Calculated properties

## monoclinic ZrO2 (P21/c), Se on O's site, charge -1, spin 1/2, on the O site with 3 Zr at a mean 2.09 Å, about C1 symmetry, nucleus: Zr with 7 O at 2.04 to 2.34 Å and 1 Se at 3.42 Å, 4.03 Å from the atom with the most spin
PBEsol on HSE06 geometries results
remark: hardly checked against measurements for such a metal; much of the isotropic part may be the PAW potential's error; the isotropic part is numerically unsure by about 3 MHz; the orbital term is left out, and may be large; the isotropic part lacks core polarization
isotropic ⁹¹Zr HFCC: 1.55 MHz

## HZO (#7), O-site vacancy paired with La on the Hf site, polar orthorhombic phase, Hf and Zr in alternate (001) planes, charge 0, spin 1/2, on the O site with 2 Hf and 1 Zr at a mean 2.11 Å, about C1 symmetry, nucleus: Zr with 6 O at 2.04 to 2.23 Å, with the most spin
DD-PBE0 on HSE06 geometries results
remark: the isotropic part is numerically unsure by about 3 MHz; the isotropic part lacks core polarization
isotropic ⁹¹Zr HFCC: -90.5 MHz

## monoclinic HfO2 (P21/c), Zr on Hf's site next to Zr on Hf's site, charge -1, spin 1/2, about C1 symmetry, nucleus: Zr with 7 O at 2.10 to 2.27 Å, part of the defect, 3.29 Å from the atom with the most spin
HSE06 hybrid DFT results
remark: hardly checked against measurements for such a metal; much of the isotropic part may be the PAW potential's error; the isotropic part is numerically unsure by about 3 MHz; the orbital term is left out, and may be large; the isotropic part lacks core polarization
isotropic ⁹¹Zr HFCC: 42.3 MHz

## 2H-aluminum nitride, interstitial N paired with Zr on the Al site, charge +1, spin 1/2, about C1 symmetry, nucleus: Zr with 6 N at 2.03 to 2.66 Å, part of the defect, 2.06 Å from the atom with the most spin
r2SCAN on HSE06 geometries results
remark: the isotropic part is numerically unsure by about 3 MHz; the isotropic part lacks core polarization; in a test radical the isotropic part was over 25% off the all-electron value
isotropic ⁹¹Zr HFCC: 9.79 MHz

## cubic Y2O3 (Ia-3), Hf on Y's site next to Zr on Y's site, charge +1, spin 1/2, on the Y site with 6 O at a mean 2.28 Å and the Y site with 6 O at a mean 2.28 Å, about C1 symmetry, nucleus: Zr with 6 O at 2.11 to 2.26 Å, part of the defect and with the most spin
HSE06 hybrid DFT results
remark: hardly checked against measurements for such a metal; much of the isotropic part may be the PAW potential's error; the isotropic part is numerically unsure by about 3 MHz; the orbital term is left out, and may be large; the isotropic part lacks core polarization
isotropic ⁹¹Zr HFCC: -35.8 MHz

## A-type lanthana, O-site vacancy paired with Zr on the La site, charge +2, spin 1/2, on the O site with 4 La at a mean 2.39 Å, about C3v symmetry, nucleus: Zr with 6 O at 2.14 to 2.18 Å, part of the defect, 4.04 Å from the atom with the most spin
DD-PBE0 on HSE06 geometries results
remark: hardly checked against measurements for such a metal; the isotropic part is numerically unsure by about 3 MHz; the isotropic part lacks core polarization
isotropic ⁹¹Zr HFCC: 4.68 MHz

## zirconium silicate (#141), H in an interstitial position paired with an O-site vacancy, charge 0, spin 1/2, about Cs symmetry, nucleus: Zr with 7 O at 2.14 to 2.29 Å, with the most spin
HSE06 hybrid DFT results
remark: hardly checked against measurements for such a metal; this charge is never the stable one; much of the isotropic part may be the PAW potential's error; the isotropic part is numerically unsure by about 3 MHz; the orbital term is left out, and may be large; the isotropic part lacks core polarization
isotropic ⁹¹Zr HFCC: 50.6 MHz